DFT results

## MgRh2Pt (No. 123)
r2SCAN results
cell parameter a: 3.866 angstrom
lattice parameter c: 3.883 angstrom

## Cd2SPo (I-42d), Se substituting for Po, 1 in 8
r2SCAN results
substitution energy E_sub: -0.75 eV

## SrRh2Ga2(1 0 0) surface (No. 139), 8.6 Å film
r2SCAN results
average nearest-neighbor distance: 2.587 angstrom
slab thickness between the outermost nuclei: 6.630 angstrom
minimum distance between any two atoms: 2.396 angstrom

## BaSr3Zn2 (P4mm), (110) surface, 8.3 Å film
HISS results
remark: doubtful
density of states N(E) averaged over approximately EF ± 0.2 eV: 0.916 states/eV per atom

## BaPtGa2 (R-3m), (11-20) surface, 8.6 Å film
HISS+SOC results
density of states N(E) averaged over approximately EF ± 0.2 eV: 0.645 states/eV per atom

## Mn6FePt (No. 123)
PBEsol results
remark: doubtful
density of states N(E) averaged over approximately EF ± 0.4 eV: 1.010 states/eV per atom
degree of spin polarisation around EF: 4.86 %
maximum site-projected spin moment: 2.557 Bohr magnetons

## B4 MgSe, Na substitutional on Mg, 1 in 18
GAM results
substitution energy E_sub: 1.46 eV

## CsKSiH6 (F-43m), Sb substituting for Si, 1 in 8
HSE06 results
substitution energy E_sub: 3.37 eV

## Zr6ZnSb2 (No. 189)
r2SCAN results
volume: 22.0 A^3/atom

## Al2Ga2NPAs2 (No. 5)
mBEEF results
volume: 18.6 A^3/atom

## SrCaNH (No. 74)
MS2 results
volume: 17.8 A^3/atom

## V3Rh7 (No. 12)
HSEsol results
density of states N(E) averaged over approximately EF ± 0.2 eV: 0.521 states/eV per atom